Calculated properties

We ran HSE06 ΔSCF on r2SCAN geometries on a Zn atom (neighbours O at 1.85, 1.85 and 2.13 Å; nearest metal In at 3.23 Å; 1.99 Å from the defect) at an O vacancy (charge +2; the missing O was bonded to 2 In and 1 Zn; nearest metals Zn at 2.0 Å, In at 2.0 Å, In at 2.6 Å, Ga at 3.1 Å and Ga at 3.2 Å) in a-InGaZnO4 model prepared by cooling at 270 K/ps (remark: not checked against measurements; a learned potential made the glass; without the cell's charged background, about 0.2 eV higher per unit of positive charge) and found that its ΔEB(Zn 2p) with respect to the pristine-film Zn average is 0.63 eV.